Calculated properties

Pt₃CaP in Pm, neutral P monovacancy (VP), 30-atom supercell, elemental reference states / DFT-HSE06 (remark: doubtful: it includes the strain energy of another functional's geometry) / formation energy 2.32 eV
Cu₄PdNb in F4̄3m, neutral Cu-on-Nb antisite (CuNb), 24-atom supercell, elemental reference states / DFT-r2SCAN / formation energy 0.76 eV
Sr3NiAg in P-1, neutral B interstitial, 30-atom cell, from the pure elements / DFT-HSE06 (remark: doubtful: it includes the strain energy of another functional's geometry) / formation energy -0.21 eV
Sn₂Pb₃MgTe₆ in P1̄, neutral Te monovacancy (VTe) (next to 2 Mg, 3 Pb and 1 Sn), 36-atom supercell, elemental reference states / DFT-r2SCAN / formation energy 2.27 eV
Ti₂ScLiO₆ in Pmc2₁, neutral Li monovacancy (VLi), 40-atom supercell, elemental reference states / MACE-MPA-0 (machine-learned potential) / formation energy 3.56 eV
Al₂CuY in C2/m, neutral Cu monovacancy (VCu) (site 2 of 2), 36-atom supercell, elemental reference states / r2SCAN+SOC (remark: doubtful: it includes the strain energy of another functional's geometry) / formation energy 1.06 eV
Cu₂SiTe₃ in Cm, neutral Cu-on-Si antisite (CuSi), 30-atom supercell, elemental reference states / DFT-r2SCAN / formation energy -0.14 eV
Sr₄Sb₃ in I4̄3d, neutral Sb-on-Sr antisite (SbSr), 28-atom cell, Sr-rich growth conditions / DFT-PBEsol / formation energy 4.14 eV
SnIn₄Zn₃Ba₂ in P4̄m2, neutral Zn-on-In antisite (ZnIn) (site 2 of 3), 30-atom supercell, elemental reference states / optB88-vdW (remark: doubtful: it includes the strain energy of another functional's geometry) / formation energy 0.43 eV
Ga3AlAs2Sb2 in C2, neutral Al-on-Sb antisite, 48-atom cell, from the pure elements / r2SCAN+D3(BJ) (remark: doubtful: it includes the strain energy of another functional's geometry) / formation energy 2.21 eV
Pt₇CaBa₂B₂ in C2/m, neutral B monovacancy (VB), 36-atom supercell, elemental reference states / r2SCAN+SOC (remark: doubtful: it includes the strain energy of another functional's geometry) / formation energy 1.29 eV
Hf₂CSi in P6₃/mmc, neutral native Hf interstitial (Hfᵢ), 32-atom supercell, elemental reference states / optB88-vdW (remark: doubtful: it includes the strain energy of another functional's geometry) / formation energy 2.36 eV
Cd₂La₂PSbO₂ in P4mm, neutral La monovacancy (VLa) (site 1 of 2), 32-atom supercell, elemental reference states / DFT (LDA) (remark: doubtful: it includes the strain energy of another functional's geometry) / formation energy 6.16 eV
Sn5Ge3Si4 in P1, neutral Ge vacancy (next to 2 Si and 2 Sn), 24-atom cell, from the pure elements / WC (remark: doubtful: it includes the strain energy of another functional's geometry) / formation energy 1.04 eV
RuSr₂NaO₆ in P2₁/c, neutral Na-on-Sr antisite (NaSr), 40-atom supercell, elemental reference states / r2SCAN+rVV10 (remark: doubtful: it includes the strain energy of another functional's geometry) / formation energy 4.60 eV
AuRbI₄O₁₂ in P1, neutral O monovacancy (VO) (site 6 of 6), 36-atom supercell, elemental reference states / DFT-r2SCAN / formation energy 1.28 eV
W₃NbSe₇Te in P3m1, neutral Se monovacancy (VSe) (site 4 of 7), 48-atom supercell, elemental reference states / DFT-HSE06 (remark: doubtful: it includes the strain energy of another functional's geometry) / formation energy 2.13 eV
Cd₂PbSe₃ in C2/c, neutral interstitial F (Fᵢ), 36-atom supercell, elemental reference states / optPBE-vdW (remark: doubtful: it includes the strain energy of another functional's geometry) / formation energy -1.78 eV
LaVNiP2 in I-4m2, neutral Ni-on-V antisite, 25-atom cell, from the pure elements / DFT-r2SCAN (remark: doubtful: it includes the strain energy of another functional's geometry) / formation energy 0.17 eV
Ga₄In₃P₃As₄ in R3m, neutral In monovacancy (VIn) (next to 4 P), 42-atom supercell, elemental reference states / DFT (LDA) (remark: doubtful: it includes the strain energy of another functional's geometry) / formation energy 4.09 eV
Sn₃InAg₁₂ in P4/mmm, neutral native Sn interstitial (Snᵢ), 32-atom supercell, elemental reference states / DFT-r2SCAN (remark: doubtful) / formation energy 2.89 eV
HgNaCsTe₂ in C2/m, neutral Cs monovacancy (VCs), 30-atom supercell, elemental reference states / DFT-r2SCAN / formation energy 3.67 eV
Al₄Ga₃InSe₈ in P3m1, neutral Ga-on-Se antisite (GaSe) (site 5 of 8), 48-atom supercell, elemental reference states / GAM (remark: doubtful: it includes the strain energy of another functional's geometry) / formation energy 3.03 eV
RuMgAs in Pnma, neutral interstitial O (Oᵢ), 24-atom supercell, elemental reference states / MACE-MPA-0 (machine-learned potential) / formation energy -1.70 eV